Crystal, Symmetry, Case, Functional, Ionization potential [eV], expt.
CaAs2O6(10-10), P-31m, "terminated by half a layer of CaO2 over As, from the bulk band edges", hybrid DFT (HSE06), 8.14, -
ordered Sn0.25Ge0.75O2(010), Immm, "terminated by 2 O over SnGe3O4, from the bulk band edges", DFT (r2SCAN), 8.34, -
Ga2AlVO6(110), C2/c, "terminated by O over V, from the bulk band edges", r2SCAN+U, 5.85, -
C4H12N2O10P2V2(011), P21/c, "terminated by O over H, from the bulk band edges", r2SCAN+U+rVV10, 5.77, -
lanthanum tantalate(010), C2/c, "terminated by 2 O over La, from the bulk band edges", hybrid DFT (HSE06), 7.90, -
Ni2W(CN)8(211), I4/mcm, "terminated by C over N, C and C, from the bulk band edges", hybrid DFT (HSE06), 6.24, -
SnBrCl(101), Pnma, "terminated by 2 Br over Sn, from the bulk band edges", hybrid DFT (HSE06), 6.88, -
Fe3F8·2H2O(111), P-1, "terminated by 2 H over O, half a layer of F and F, from the bulk band edges", r2SCAN+U, 5.57, -
Cs2PdI2Br4(100), I4/mmm, "terminated by 2 Br over Cs2PdI2, from the bulk band edges", r2SCAN+rVV10, 6.52, -
Mg2Ni3O8, C2/m, "(100) surface, ending in Mg over 4 O, from the bulk band edges", r2SCAN+U, 9.08, -
LaCO(010), C2/m, "terminated by LaCO over LaCO, from the bulk band edges", DFT (r2SCAN), 5.04, -
LaNiBi, F-43m, "(100) surface, ending in Ni over LaBi, from the bulk band edges", hybrid DFT (HSE06), 3.86, -
Ag5(PO4)Se(101), P4/nmm, "terminated by 2 O over O, from the bulk band edges", hybrid DFT (HSE06), 6.11, -
Cu2InAlSeS3, P1, "(100) surface, ending in S over In, from the bulk band edges", DFT (r2SCAN), 5.44, -
nickel hydrazinium sulfate(001), P-1, "terminated by H over H and 2 O, from the bulk band edges", r2SCAN+U+rVV10, 6.18, -
Mg3NF3, Pm-3m, "(210) surface, ending in Mg2NF over MgF2, from the bulk band edges", hybrid DFT (HSE06), 5.76, -
MgAs2(100), I4122, "terminated by 2 As over As, from the bulk band edges", hybrid DFT (HSE06), 5.93, -
CsCl-type barium telluride(100), -, "terminated by half a layer of Te over Ba, from the bulk band edges", hybrid DFT (HSE06), 5.95, "BaTe (cubic, Fm-3m): ionisation energy 4.8 eV (298 K, photoelectric threshold)"
FeB2O4(001), P-1, "terminated by O over B, from the bulk band edges", r2SCAN+U, 6.37, -
copper(II) iodate(103), P21/m, "terminated by I over IO3 (out of Cu2I2O6), 2 O, I, O (out of 3 O), Cu2IO3 (out of Cu2I2O6), 2 O, O and I, from the bulk band edges", hybrid DFT (HSE06), 5.82, -
ordered Mg0.5Cd0.5Te(001), I-42d, "terminated by Mg (out of MgCd) over 2 Te, from the bulk band edges", r2SCAN+rVV10, 6.79, -
MgSe2(001), Pnnm, "terminated by MgSe2 over MgSe2, from the bulk band edges", hybrid DFT (HSE06), 5.85, -
Rb3BiSe3(110), P213, "terminated by Se over Rb, from the bulk band edges", hybrid DFT (HSE06), 5.32, -
Ba3Bi2(PO4)4(20-1), C2/c, "terminated by BiO over 3 O, from the bulk band edges", hybrid DFT (HSE06), 7.55, -